Computed values

[r2SCAN+U] juangodoyite Na2Cu(CO3)2: Curie–Weiss θ = 9.2 K
[r2SCAN] ScPt5Zn4 (P4/mmm): CIELAB lightness = 81, CIELAB red-green coordinate a* = 2, CIELAB yellow-blue coordinate b* = 5, C*_ab = 5
[r2SCAN+U shifted to the HSE06 gap] FeV2(PO4)3 (P-1): static refractive index n(0) = 2.02, ε_inf = 4.09, real part of the complex refractive index at 589 nm = 1.33, optical anisotropy Δn in the long-wavelength limit = 0.236, birefringence (λ = 589 nm) = 0.890, energy at which direct absorption first reaches 1 per micrometre = 1.43 eV
[r2SCAN] LaY4Ag5 (P4/mmm): bulk modulus = 68 GPa
[r2SCAN] Y5As4S (I4/m): Y 4d orbital occupancy per atom = 2.0, As 4s orbital occupancy per atom = 1.5, occupied As 4s band center relative to the Fermi level = -11.10 eV, As 4p orbital occupancy per atom = 4.0, occupied As 4p band center relative to the Fermi level = -3.00 eV, S 3p orbital occupancy per atom = 4.7
[r2SCAN] NbC (P63/mmc): interband imaginary permittivity ε″ at 3 eV = 13, interband imaginary permittivity ε″ at 5 eV = 14
[r2SCAN] ZrCuZn5 (P4/mmm): unscreened Drude plasma energy = 5.15 eV, lowest of the three principal unscreened plasma energies = 5.03 eV, lowest plasmon energy = 13.99 eV, solar absorptivity of the opaque material = 41 %, visible transmittance T_vis at a film thickness of 10 nm = 31 %, hyperbolic bandwidth = 0.00 eV
[r2SCAN+rVV10] C7H8N2O2 (P-1): bulk modulus = 12 GPa